{"formula": "bare amorphous Al2O3", "case": "Al atom (bonded to 3 Cl, and to 2 O of the surface) of intact adsorbed AlCl3, coverage 0.90 per nm²", "xc": "r²SCAN+rVV10", "remark": "one small patch, and a learned potential made the glass; partly dissociated, with a bond stretched by over 18%; a bond of the surface opens", "shortest Al–Cl bond length [Å]": 2.09, "largest bond length d(Al–Cl) [Å]": 2.61, "shortest Al–O bond length to the surface [Å]": 1.82, "maximum bond length r_max(Al–O_surf) [Å]": 1.86, "height along the surface normal, measured from the adsorbate-free slab's topmost heavy atom [Å]": 1.2}